SnSc5ZrIn (Amm2, orthorhombic) was studied in r2SCAN+rVV10 (remark: doubtful: it includes the strain energy of another functional's geometry), where its formation energy equals -0.41 eV per atom. Within HSE06 hybrid DFT, MoMnP2 (P63/mmc, hexagonal) (remark: doubtful) is found to have a formation energy of -0.49 eV per atom.